r2SCAN gives W-B amorphous alloy (36 at.% B, balance W) (remark: a learned potential made the glass; this method failed its lab check) a κ_total(100 K) of 1.86 W/m·K, a κ_total(150 K) of 2.64 W/m·K, a κ_total(200 K) of 3.41 W/m·K, a κ_total(250 K) of 4.17 W/m·K, a κ_total(400 K) of 6.49 W/m·K and a κ_total(500 K) of 8.05 W/m·K.

r²SCAN+rVV10 gives a-Ti-Nb-Si-O (cation ratio Ti:Nb:Si = 74:20:6) (remark: a learned potential made the glass) a k_min(300 K) in the Cahill-Pohl model of 1.1 W/m·K, a high-T Cahill-Watson-Pohl minimum thermal conductivity of 1.3 W/m·K, a longitudinal elastic wave speed of 6.06 km s⁻¹ and a shear wave velocity of 3.21 km s⁻¹.

r2SCAN predicts that Co-Fe-B-Ta amorphous alloy (29 at.% Fe, 24 at.% B and 13 at.% Ta, balance Co) (remark: a learned potential made the glass) has a volumetric mass density of 9.681 g/cc, a mean coordination of 11.97, a bond length averaged over all bonds of 2.471 Å and a formation energy E_f of -0.044 eV/atom.

r2SCAN gives a Sn substitutional on Al (SnAl) in a-Al2HfO5 (site-averaged, E_F at VBM, referenced to α-Sn (grey) and fcc Al) (remark: the same calculation in HSE06 failed its lab check; a learned potential made the glass) an E_form for charge state +1 of 2.71 eV, an E_form for charge state 0 of 5.91 eV and an E_form for charge state -1 of 8.01 eV.